First-principles data

ZrFeSi (Pnma, No. 62); r2SCAN; largest site-resolved magnetic moment 2.35 μ_B; μ_0M 0.51 T; magnitude of the spin polarisation P at the Fermi energy 44 %
MnMoO4 (Cmcm, No. 63); r2SCAN; net magnetization 0.0 Bohr magnetons per atom
Cs2TeO4 (Pnma, No. 62); PBE0; calculated direct gap E_g^dir 5.66 eV; calculated band-gap energy (incl. SOC) 5.66 eV; density ρ 4.36 g/cm3
Ba4InO(010) slab (Cmcm, No. 63); RPBE; DFT-RPBE adsorption energy E_ad of molecularly adsorbed N2 -0.73 eV
Sb4Si3O12 (I-43d, No. 220); r2SCAN; formation energy from the elements -2.2 eV per atom
PbZn5S6 (C2/m, No. 12); r2SCAN+rVV10; net magnetization 0.0 Bohr magnetons per atom
Ti4Nb2V2Re4Hg3 (Cmmm, No. 65); r2SCAN; mean atomic volume 17 Å^3/atom
BaAg2O4 (I41/a); r2SCAN; density ρ 6.55 g/cm3; ΔE vs. competing phases -90 meV per atom; atomisation energy per atom 3.81 eV per atom
BaThCuZnSi2 (P2_1/m, No. 11); r2SCAN; formation energy from the elements -0.6 eV per atom
CaPbMgTe3 (P3m1), (01-11) surface; r2SCAN; surface formation energy 0.3 J/m²
Pb2P2S6 (P2_1/c, No. 14); HSE06 with spin-orbit coupling; offset of the lowest direct bandgap above the fundamental bandgap (HSE06 hybrid functional with spin–orbit interaction) 0.17 eV; HSE06 band gap reduction due to spin-orbit coupling 0.33 eV
H2SiCO (Pnma, No. 62); r2SCAN+rVV10; modulus of rigidity 27 GPa; Young modulus 61 GPa
ScCoGa5 (P4/mmm, No. 123), H interstitial (H_i); r2SCAN; binding energy (BE) of one additional H atom -0.70 eV; partial atomic volume of a single added H atom 3.3 Å^3; Δμ_tot of the cell upon incorporation of a single H atom 0.00 μ_B
Ni2GeO4 (Pnma, No. 62); r2SCAN+U; largest site-resolved magnetic moment 1.71 μ_B; μ_0M 0.00 T; E(lowest non-FM order) − E(FM) -10 meV per magnetic atom [lab value: Ni2GeO4 (spinel, Fd-3m): ordered moment 2.2 μB (for Ni, neutron diffraction)]
RuB2 (R-3m, No. 166); r2SCAN; formation energy from the elements -0.2 eV per atom
HfMoSi2 (Pbam); r2SCAN; density ρ 8.62 g/cm3; atomisation energy per atom 5.93 eV per atom; total density of states (TDOS) at E_F 0.391 per eV per atom
Ca2InThTe4 (I4/mmm), (101) surface; r2SCAN+rVV10; electron work function 3.2 eV
ordered Mg0.2Hg0.8Se0.2S0.8 (I-4, No. 82); r2SCAN+rVV10; calculated direct gap E_g^dir 0.45 eV
PdPt5 (Cmmm, No. 65); r2SCAN; bulk modulus B 249 GPa
Ti5Ga2(100) slab (Imma, No. 74); PBEsol; electron work function 4.3 eV
RbIn8As7Te2 (P-4m2, No. 115); the study of doping limits (r2SCAN, against HSE06's band edges); E_pin(p-type) − E_VBM 0.04 eV; n-type Fermi-level pinning position below the conduction band edge -1.02 eV
MgSi2O5 (Pbam, No. 55); HSE06; calculated E_gap 6.8 eV
Mg2BN2Br (P-6m2, No. 187); r2SCAN+rVV10; net magnetization 0.0 Bohr magnetons per atom
Ca4SnAs4 (P2_1, No. 4); r2SCAN; density ρ 4.02 g/cm3; atomisation energy per atom 3.66 eV per atom